According to r²SCAN, an argon interstitial (Ar(i)) in cubic Ir [Fm-3m, No. 225] (argon pressure of 1 bar, provided no compound is formed) (remark: not checked against measurements; the small cell strains the interstitial, raising its energy) has a common logarithm of the equilibrium Ar-to-host atom ratio in solid solution at 100 °C of -219.9, a common logarithm of the equilibrium Ar-to-host atom ratio in solid solution at 400 °C of -125.1 and a common logarithm of the equilibrium Ar-to-host atom ratio in solid solution at 800 °C of -81.1.
According to HSE06, interstitial H near the interface of orthorhombic HfO2(100) on amorphous SiO2 (0.7 Å into the amorphous SiO2 from interface 1, bonded to 1 O at charge +1, bonded to 1 Si at charge -1) (remark: one site in one model; one charge is only metastable; this method missed its lab check) has a trap level Et(+1/0) referenced to EV of orthorhombic HfO2 of 7.24 eV, an EC − ε(+1/0) for orthorhombic HfO2 of -1.21 eV, a Fermi level above the amorphous SiO2 VBM at which charge states +1 and 0 have equal formation energy of 7.79 eV and an EC − Et (+1/0, a-SiO2) of -0.32 eV.
At the CCSD(T)//ωB97X-D3(BJ) level, the gas-phase ion-pair formation e⁻ + ZnEt(NMe2) → ZnEt⁻ + NMe2⁺ (rearranged) + e⁻ (remark: not checked against measurements) shows a thermochemical threshold at 0 K of 8.04 eV.
At the PBEsol ΔSCF on r2SCAN geometries level, the germanium-scandium pair (Ge(Al)–Sc(Al)) in 2H-AlN (charge +1, atom: N with 1 Ge at 1.85 Å, 2 Al at 1.89 to 1.91 Å and 1 Sc at 2.08 Å, 1.8 Å from the defect) (remark: such values missed their lab check) shows a N 1s binding energy shift with respect to the pristine bulk of 0.84 eV.
At the HSE06 level, a regular Si-Si bond with added OH near the interface of nitrided SiO2 on Si(001) (1.2 Å into the Si from interface 1) (remark: one site in one model) shows a net spin polarization N↑ − N↓ in charge state -1 of 0.00 Bohr magnetons.
At the r2SCAN+rVV10 level, the etch step (*O)SiF3 + HF(g) → *OH + SiF4(g) (HF breaking the last Si-O back bond; once the site has reacted with 2 HF) on a-SiO2 with a surface fluorine concentration of 4.1 at./nm² (reaction site: Si, initial bonds to F: 1.56, 1.57 and 1.57 Å, to O: 1.60 Å, bond broken: 1.60 Å, cell area: 1.45 nm²) (remark: one patch of a glass that a learned potential made; one site of one small amorphous model; the surface is metastable, as it has a lower form) shows a Si-F distance at the transition state (a bond that the reaction forms) of 1.85 Å, a O-H distance at the transition state (a bond that the reaction forms) of 1.24 Å, a fluorine–hydrogen separation in the transition state for the bond that breaks of 1.14 angstrom, a silicon–oxygen separation in the transition state for the bond that breaks of 1.75 angstrom and a lower bound for the imaginary wavenumber at the transition state of 764 cm⁻¹.
According to transition-state theory with Eckart tunneling on r2SCAN-D4//ωB97X-D3(BJ), the gas-phase ligand exchange B(CH3)3 + Si(CH3)3(N(CH3)2) → B(CH3)2(N(CH3)2) + Si(CH3)4 (remark: not checked against measurements) has a common logarithm of the high-pressure limiting rate coefficient in cm³ molecule⁻¹ s⁻¹ at 100 °C of -37.8, a common logarithm of the high-pressure limiting rate coefficient in cm³ molecule⁻¹ s⁻¹ at 200 °C of -33.4, a common logarithm of the high-pressure limiting rate coefficient in cm³ molecule⁻¹ s⁻¹ at 300 °C of -30.5 and a common logarithm of the high-pressure limiting rate coefficient in cm³ molecule⁻¹ s⁻¹ at 400 °C of -28.4.
According to r2SCAN+rVV10, the reaction SiH4(g) + H* → SiH3* + H2(g) (exchange with a surface group; the molecule's Si atom gives one of its own H atoms to the leaving group, and takes the surface's) at a surface N adatom on InN(0001)-2×2, N adatom structure, H-covered (1.30 nm² simulation cell) (remark: not checked against measurements) has a reactant adsorption energy (negative if bound) of -0.33 eV, an energy of the separated products relative to the separated reactants of -0.40 eV, a reaction energy to the adsorbed product state, referenced to the separated reactants, before desorption of -0.46 eV and a product desorption energy of 0.07 eV.
At the r2SCAN on HSE06 geometries level, the barium-hydrogen pair (Ba(Hf)–H(i)) in monoclinic HfO2 (charge 0, spin 1/2, about C1 symmetry, nucleus: O with 3 Hf at 2.00 to 2.88 Å, 1 O at 2.04 Å and 1 Ba at 2.44 Å, 2.04 Å from the atom with the most spin) (remark: this charge is never the stable one; in a test radical the isotropic part was over 25% off the all-electron value) shows an isotropic part of the ¹⁷O hyperfine tensor of -85.8 MHz and an anisotropic ¹⁷O hyperfine coupling constant b (A∥ = a + 2b) of -70.3 MHz.
At the HSE06 level, tetragonal (P42/nmc) ZrO2 co-doped with 6.25 at.% Sr and 12.5 at.% Ta (cation basis) (σ = 0, single SQS configuration, Zr26Ta4Sr2O64) (remark: the same calculation in r2SCAN+rVV10 missed its lab check; the tetragonal cell is distorted, and is tetragonal only on average) shows a mean static dielectric constant at fixed strain of 35.2, a lowest principal static κ at fixed strain of 19.3, an intermediate principal low-frequency dielectric constant at constant strain, ionic plus electronic of 32.5 and an ε_max^S (static, largest principal value) of 53.9.
At the r2SCAN-D4/SMD//B3LYP-D4 level, aqueous-phase scission of the titanium–oxygen bond in TiF3-OTi(OH)3 (a molecular model for TiO2) by H3PO4 (with 3 extra explicit water molecules and 1 M etchant, route where the new group first attaches to the metal) (remark: this method missed its lab check; includes the metal's uptake of water; the metal may hold too few waters; forms with a further bridge, which can be much lower, were left out) shows a Gibbs energy change ΔG for forming the prereaction complex from the separated reactants at 25 °C of -45.0 kJ/mol, a ΔG‡(TS1) vs. separated reactants (Ti–O formation, 25 °C) of -24.9 kJ/mol, a G_rel of the 1st intermediate (intact bond, new metal-bound group other than H2O, T = 25 °C, referenced to separated reactants) of -63.8 kJ/mol, a Gibbs free energy change from the isolated reactants to the second transition state (hydrogen transfer) at 25 °C of -43.5 kJ/mol, a ΔG(IM2) relative to isolated reactants (bond unbroken, new metal-bound group other than H₂O, T = 25 °C) of -49.2 kJ/mol and a Gibbs free energy of TS3 (Ti-O bond cleavage) relative to the separated reactants at 25 °C of -18.1 kJ/mol.
According to detailed balance with unit sticking on optB88-vdW//rev-vdW-DF2, HMe-amd adsorbed on Ni/Si-terminated NiSi(010) (axes b < a < c) (HMe-amd: N,N'-dimethylacetamidine) (remark: the same calculation in rev-vdW-DF2 missed its lab check on binding energies) has a log10 of the thermal desorption rate constant k_des in s⁻¹ at 200 °C of -4.3, a log10 of the thermal desorption rate constant k_des in s⁻¹ at 300 °C of -0.1 and a log10 of the thermal desorption rate constant k_des in s⁻¹ at 400 °C of 2.9.
At the HSE06 level, Hf on Zr's site next to interstitial O in monoclinic ZrO2 [P21/c] (charge +1, spin 1/2, about C1 symmetry, nucleus: Zr with 7 O at 2.07 to 2.27 Å, 3.23 Å from the atom with the most spin) (remark: this charge is never the stable one; the isotropic part is numerically unsure by about 3 MHz; the isotropic part lacks core polarization) shows a zirconium-91 principal hyperfine coupling (smallest in magnitude) of 2.41 MHz, a ⁹¹Zr principal hyperfine coupling constant of intermediate magnitude of 3.43 MHz and a ⁹¹Zr hyperfine interaction tensor eigenvalue of greatest magnitude of 3.53 MHz.
According to r²SCAN, an O atom (bonded to 1 In and 3 Zn; 3.53 Å from the defect) at an O vacancy (charge +2; the missing O was bonded to 1 In and 3 Zn; nearest metals Zn at 2.3 Å, Zn at 2.3 Å, Zn at 2.5 Å, In at 2.5 Å and Zn at 3.1 Å) in amorphous In-Zn oxide (In:Zn = 1:3) (remark: not checked against measurements; a learned potential made the glass; includes a lasting rearrangement of the glass; without the cell's charged background, about 0.2 eV higher per unit of positive charge; with the core hole its sign may differ) has an initial-state chemical shift of the O 1s binding energy from its mean in the defect-free film of 0.25 eV and an initial-state chemical shift of the O 1s XPS binding energy from the same atom's defect-free value of 0.35 eV.
According to r2SCAN+rVV10 with HSE06 band edges, interstitial Cr in Bi3SbTe6 [R-3m] (an ordered alloy, with the pure elements as reservoirs) (remark: a lower state may be missing; not checked against measurements) has a formation energy (EF = Eg/2) of 0.37 eV and an equilibrium charge state for a mid-gap Fermi level of 1 e.
According to transition-state theory with Eckart tunneling on ωB97M-V//ωB97X-D3(BJ), the gas-phase reaction WCl4F2 + HF → WCl3F3 + HCl (remark: this method missed its lab check on rates) has a common logarithm of the high-pressure limiting rate coefficient in cm³ molecule⁻¹ s⁻¹ at 100 °C of -21.9, a common logarithm of the high-pressure limiting rate coefficient in cm³ molecule⁻¹ s⁻¹ at 200 °C of -20.0, a common logarithm of the high-pressure limiting rate coefficient in cm³ molecule⁻¹ s⁻¹ at 300 °C of -18.8 and a common logarithm of the high-pressure limiting rate coefficient in cm³ molecule⁻¹ s⁻¹ at 400 °C of -17.9.
According to r²SCAN, Sb at the Mo Σ3 (112) symmetric tilt GB with [1-10] tilt axis (bcc) (one impurity atom per 0.73 nm²) (remark: this method missed its lab check) has a segregation energy at the most stable site, relative to a substitutional site in bulk Mo (negative = favorable segregation) of -0.32 eV.
According to rev-vdW-DF2, Si adatom on free-standing monolayer InSe (remark: the same atoms are lower as another defect; such values missed their lab check) has a trap level Et − Ev (+/0) of 0.82 eV, a trap depth Ec − Et (+/0) of 0.65 eV, a (+1/0) charge transition level relative to the vacuum level of -5.34 eV, a trap level Et − Ev (0/−) of 1.59 eV, a trap depth Ec − Et (0/−) of -0.13 eV and a (0/-1) charge transition level relative to the vacuum level of -4.56 eV.
According to r²SCAN, the nitrogen-zinc pair (N(O)–Zn(Ga)) in β-Ga2O3 (charge 0, on the O site with 3 Ga at 1.84 to 1.94 Å and the Ga site with 4 O at 1.84 to 1.87 Å, atom: N with 1 O at 1.57 Å, 2 Ga at 1.93 to 2.00 Å and 1 Zn at 2.00 Å, part of the defect) has a ground-state q_Bader(N) of -0.87 e.
At the r²SCAN level, Zn on Si's site near the interface of pseudomorphic Si0.75Ge0.25 on Si(001) (depth 2.0 Å in Si (interface 1), site coordinated by 4 Si) (remark: one site in one model; a charge may be bound only by the small cell; the same calculation in HSE06 missed its lab check) shows an effective U for charge state +1 of 0.08 eV and an effective U for charge state 0 of 0.19 eV.
At the PBEsol ΔSCF on r2SCAN geometries level, In on Ga's site next to Mg on Ga's site in wurtzite GaN [P63mc] (charge -1, atom: N with 2 Ga at 1.89 Å, 1 Mg at 2.02 Å and 1 In at 2.08 Å, 2.0 Å from the defect) (remark: such values missed their lab check) shows a N 1s binding energy shift with respect to the pristine bulk of -1.17 eV.
According to HISS, an O vacancy with 2 N in place of 2 O beside it near the interface of amorphous HfO2 on amorphous In2O3 (2.0 Å into the a-HfO2 from interface 1) (remark: one site in one model; a metastable level in HSE06; a nearby site is lower; a lower state of another sort isn't counted; includes a wider rearrangement of the stack; an unsure charge correction; the same calculation in HSE06 missed its lab check) has a Fermi level above the amorphous In2O3 VBM at which charge states +5 and +4 have equal formation energy of 2.49 eV.
At the r2SCAN with half a core hole level, an O atom (neighbours Ga at 1.83 Å (which has 4 O), Ga at 1.87 Å (4 O), Zn at 2.07 Å (4 O)) in a-Ga-Zn-O (cation ratio Ga:Zn = 1:1) (defect-free quenched configuration #6, spectral broadening 1 eV, measured ZnO peak used as the energy calibration standard) (remark: such values missed their lab check; a learned potential made the glass) shows an O K-edge onset energy (σ = 0.25 Mb) of 532.77 eV, an absorption-weighted mean photon energy ⟨E⟩ at the O K edge from 528 to 548 eV of 538.78 eV and a position of the only O K-edge absorption peak of 535.8 eV.
At the r2SCAN-D4//ωB97X-D3(BJ) level, the gas-phase reaction SnCl4 + PH3 → Sn(PH2)Cl3 + HCl shows an enthalpy change from reactants to products at 298 K of 22.3 kJ/mol.